First-principles data

Pd7Pt5 (space group C2/m); r2SCAN; optical absorption per unit volume of a small spherical particle in water between 400 and 700 nm 13 μm²/μm³; optical absorption per unit volume of a small spherical particle in water between 700 and 1350 nm 1.8 μm²/μm³
HgCsAsCl6 (space group P312, no. 149); r²SCAN + spin-orbit coupling; spin-splitting energy ΔE (VB) 9 meV; coefficient α of the SOC-induced valence-band spin splitting 0.05 eV Å; conduction-band spin splitting 0.00 meV
Sn2InAu2 (space group P21/m, no. 11); r2SCAN; N(E_F) 0.41 per eV per atom
La4SiAs2 (space group I-42d, no. 122); r²SCAN+rVV10; principal component of the electric field gradient at the lanthanum site -7.00 ×10²¹ V/m²; η_Q(La) 0.24; La quadrupolar coupling constant C_Q (absolute value) 34.9 MHz; highest NQR transition frequency for La 7.43 MHz; principal component of the electric field gradient at the silicon site 1.15 ×10²¹ V/m²; η_Q(Si) 0.00